First-principles data

VZr2Hf3N6 (P3m1) was studied in PET-OMAD-S (machine-learned potential), where its formation energy from the elements equals -1.75 eV/atom. ZrSi2-type HfGe2 was studied in DFT (PBEsol), where its formation energy from the elements equals -0.57 eV/atom. Within DFT (r2SCAN), AuNi2Mn2 (P4/mbm) (remark: doubtful: it includes the strain energy of another functional's geometry) is found to have a formation energy from the elements of -0.13 eV/atom. SnCu2SbBi2 (Cm) was studied in AM05 (remark: doubtful: it includes the strain energy of another functional's geometry), where its formation energy from the elements equals 0.08 eV/atom. Cu5Li4 (I4/mmm) was studied in GAM, where its formation energy from the elements equals 0.12 eV/atom. Within SOGGA, ordered YAs0.5Sb0.5 (P3m1) is found to have a formation energy from the elements of -1.28 eV/atom. NbHfSiGe (P2_1/m) was studied in PET-OMat-S (machine-learned potential), where its formation energy from the elements equals -0.59 eV/atom. Within DFT (r2SCAN), HfLu2MgO6 (R3) is found to have a formation energy from the elements of -3.68 eV/atom. Within DFT (r2SCAN), YSc2InAs (P4/mmm) is found to have a formation energy from the elements of -0.70 eV/atom. Within optPBE-vdW, Ni2CoWGe2 (P4mm) (remark: doubtful: it includes the strain energy of another functional's geometry) is found to have a formation energy from the elements of 0.06 eV/atom. GaInTeS5 (P1) was studied in DFT (r2SCAN) (remark: doubtful: it includes the strain energy of another functional's geometry), where its formation energy from the elements equals -0.44 eV/atom. Within r2SCAN+rVV10, NbHf2Se2Te4 (P3m1) is found to have a formation energy from the elements of -0.80 eV/atom. Within SevenNet-0 (machine-learned potential), Hg3SnS4 (Pmm2) is found to have a formation energy from the elements of -0.16 eV/atom. Within vdW-DF-cx, ZnMnPb2O2SeS (P3m1) (remark: doubtful: it includes the strain energy of another functional's geometry) is found to have a formation energy from the elements of -0.93 eV/atom. PbGeO4 (Cmmm) was studied in SevenNet-0 (machine-learned potential), where its formation energy from the elements equals -1.16 eV/atom. CuMnY2Si4 (Amm2) was studied in PET-OMat-S (machine-learned potential), where its formation energy from the elements equals -0.56 eV/atom.